First-principles data

1. As1 Cu1 Ga2 Se2 (I-4m2), vanadium on the Cu site: r2SCAN with HSE06 band edges (remark: further charges may be stable) unpaired electrons (charge +2) 2, unpaired electrons (charge +1) 3
2. As4 Be1 Cd1 Sn2 (I-4), vacancy on the Cd sublattice (VCd): r2SCAN+rVV10 with HSE06 band edges (remark: further charges may be stable) transition level above valence band (+1/0) 0.18 eV, transition level below conduction band (+1/0) 0.65 eV, transition level above valence band (0/-2) 0.23 eV, transition level below conduction band (0/-2) 0.60 eV
3. Ca2Mg(PO4)2·2H2O (P-1), N on O's site, site 2i at 0.07 0.95 0.28: r2SCAN with HSE06 band edges zero phonon line (electron capture at charge 0) 4.42 eV, relaxation energy (electron capture at charge 0) 1.57 eV, mean phonon energy (electron capture at charge 0) 109 meV, lower bound on the Huang Rhys factor (electron capture at charge 0) 14.5, classical barrier to nonradiative capture (electron capture at charge 0) 1.29 eV, emission peak if radiative (electron capture at charge 0) 2.84 eV
4. Bi2 S1 Se2 (Pnma), Se self-interstitial (Se<sub>i</sub>): r2SCAN+rVV10 with HSE06 band edges zero phonon line (hole capture at charge +1) 0.84 eV, relaxation energy (hole capture at charge +1) 0.56 eV, mean phonon energy (hole capture at charge +1) 9 meV, lower bound on the Huang Rhys factor (hole capture at charge +1) 60.9, classical barrier to nonradiative capture (hole capture at charge +1) 0.04 eV